First-principles data

With r2SCAN+U, we obtain for SrLa₂Mn₂O₇ (I4mm) a NN Mn–O separation of 1.92 Å, a NN La–O separation of 2.28 Å and a NN Sr–O separation of 2.46 Å.
Calculations on ScPd₇Ge₂ (I4/mmm) with DFT-r2SCAN yield a NN Pd–Ge separation of 2.48 Å, a shortest Pd–Pd distance of 2.83 Å and a NN Sc–Pd separation of 2.83 Å.